We ran r2SCAN on a neutral S antisite on the Th site in Cs2BaThS4 [P2/m, No. 10] (32-atom supercell, elemental reference states) and found that its E_f is 9.4 eV.
We ran LDA on neutral interstitial C in La3ZnO [Imma, No. 74] (30-atom supercell, elemental reference states) (remark: doubtful: it includes the strain energy of another functional's geometry) and found that its E_f is 0.6 eV.
We ran HSE06 on neutral interstitial Ar in YZrZn [Cmcm, No. 63] (36-atom supercell, elemental reference states) (remark: doubtful: it includes the strain energy of another functional's geometry) and found that its E_f is 5.2 eV.
We ran PET-MAD-S 1.6 (machine-learned potential) on the neutral Ge vacancy in ScGeSe [P4/nmm, No. 129] (24-atom supercell, elemental reference states) and found that its E_f is 0.9 eV.
We ran HSE06 on the neutral Ta vacancy in TaNb5C3 [R3, No. 146] (36-atom supercell, elemental reference states) (remark: doubtful: it includes the strain energy of another functional's geometry) and found that its E_f is 5.9 eV.
When the neutral La vacancy in CsLaTe2 [R-3m, No. 166] (28-atom supercell, elemental reference states) is calculated with LDA (remark: doubtful: it includes the strain energy of another functional's geometry), the E_f is 7.7 eV.
When a neutral Ag-on-Al antisite (next to 2 Ag and 10 Cu) in Ag2Cu7Al3 [Imm2] (36-atom cell, from the pure elements) is calculated with r2SCAN, the E_f is 1.1 eV.
We ran OFR2 on a neutral Mo interstitial in WMo3C2 [P2] (24-atom cell, from the pure elements) (remark: doubtful: it includes the strain energy of another functional's geometry) and found that its E_f is 5.9 eV.
When the neutral Sb vacancy in Ga4PAs2Sb [P-4m2, No. 115] (32-atom supercell, elemental reference states) is calculated with PBEsol, the E_f is 2.5 eV.
When the neutral In vacancy (site 1 of 5) in In5N2As2Sb [Cm, No. 8] (30-atom supercell, elemental reference states) is calculated with PET-MAD-S 1.6 (machine-learned potential), the E_f is 2.8 eV.
When the neutral In vacancy (site 2 of 3) in In5P3Sb2 [C2, No. 5] (30-atom supercell, elemental reference states) is calculated with HSE06 (remark: doubtful: it includes the strain energy of another functional's geometry), the E_f is 3.8 eV.
We ran PET-OMat-S (machine-learned potential) on a neutral Hf-on-Sc antisite in ScHfCu [I4mm] (27-atom cell, from the pure elements) and found that its E_f is -0.2 eV.
We ran r2SCAN on a neutral F interstitial in YScGa2N4 [P2/m] (32-atom cell, from the pure elements) and found that its E_f is -0.6 eV.
We ran PBEsol on the neutral Rh vacancy (site 2 of 4) in Mg3LaRh8 [Cm, No. 8] (36-atom supercell, elemental reference states) and found that its E_f is 1.3 eV.
When the neutral Pt vacancy in SrPtAl6 [P4/mmm, No. 123] (32-atom supercell, elemental reference states) is calculated with SCAN+rVV10 (remark: doubtful: it includes the strain energy of another functional's geometry), the E_f is 4.9 eV.
We ran BLYP on a neutral Sc antisite on the Y site in Y2Sc3InN6 [P2/m, No. 10] (24-atom supercell, elemental reference states) (remark: doubtful: it includes the strain energy of another functional's geometry) and found that its E_f is -0.8 eV.
When neutral interstitial H in KTaO3 (potassium tantalate) [Cmmm, No. 65] (30-atom supercell, elemental reference states) is calculated with r2SCAN, the E_f is 1.3 eV.
We ran PET-OMat-S (machine-learned potential) on a neutral Ti antisite on the Sc site in Sc3Ti5N8 [R-3m, No. 166] (32-atom supercell, elemental reference states) and found that its E_f is 0.5 eV.
We ran r2SCAN on the neutral S vacancy (next to 3 Cd and 1 Mg) in Mg2Cd2S3Te [R3m, No. 160] (32-atom supercell, elemental reference states) and found that its E_f is 3.7 eV.
When a neutral N vacancy (next to 1 Ga) in In2Ga2N3As [R3m] (32-atom cell, from the pure elements) is calculated with PBEsol, the E_f is 1.3 eV.
When a neutral Mg antisite on the Sn site in Mg3Ir2RhSn3 [P-62m, No. 189] (27-atom supercell, elemental reference states) is calculated with optB88-vdW (remark: doubtful: it includes the strain energy of another functional's geometry), the E_f is -0.3 eV.
We ran MACE-MPA-0 (machine-learned potential) on a neutral Nb antisite on the W site (next to 2 Nb, 2 Ta and 4 W) in Ta3Nb2W5 [P2/m, No. 10] (40-atom supercell, elemental reference states) and found that its E_f is 0.1 eV.
We ran r2SCAN on a neutral Ta vacancy in TaNb6 [I4/mmm] (35-atom cell, Ta-rich) and found that its E_f is 2.9 eV.
We ran r2SCAN on a neutral Mo antisite on the Pt site in MoCo4Pt [F-43m, No. 216] (24-atom supercell, elemental reference states) and found that its E_f is -0.1 eV.
We ran MACE-MPA-0+D3(BJ) (machine-learned potential) on a neutral lattice vacancy (site 1 of 4) in P (phosphorus) [Amm2, No. 38] (24-atom supercell, elemental reference states) and found that its E_f is 0.0 eV.
When the neutral O vacancy in Cs5CuO2Te [P4/mmm, No. 123] (36-atom supercell, elemental reference states) is calculated with HSE06 (remark: doubtful: it includes the strain energy of another functional's geometry), the E_f is 4.2 eV.
When a neutral O interstitial in Y3Pt12Sn [P4/mmm] (32-atom cell, from the pure elements) is calculated with LDA (remark: doubtful: it includes the strain energy of another functional's geometry), the E_f is -0.5 eV.
When a neutral Fr vacancy in Fr2HCl [R-3m] (28-atom cell, from the pure elements) is calculated with PBEsol, the E_f is 2.9 eV.
When neutral interstitial O in Y3PtAl3Ge2 [P-62m, No. 189] (27-atom supercell, elemental reference states) is calculated with r2SCAN+rVV10, the E_f is -3.3 eV.
When the neutral Ba vacancy in Ba2V5O9 [P4/mmm, No. 123] (32-atom supercell, elemental reference states) is calculated with LDA (remark: doubtful: it includes the strain energy of another functional's geometry), the E_f is 6.2 eV.
We ran r2SCAN+D3(BJ)-ATM on a neutral native Te interstitial in Ga8TeSe5S2 [Pm, No. 6] (32-atom supercell, elemental reference states) (remark: doubtful: it includes the strain energy of another functional's geometry) and found that its E_f is 2.1 eV.
When the neutral Ga vacancy (site 2 of 2) in InGa4AlSb6 [Cm, No. 8] (36-atom supercell, elemental reference states) is calculated with HSE06 (remark: doubtful: it includes the strain energy of another functional's geometry), the E_f is 2.8 eV.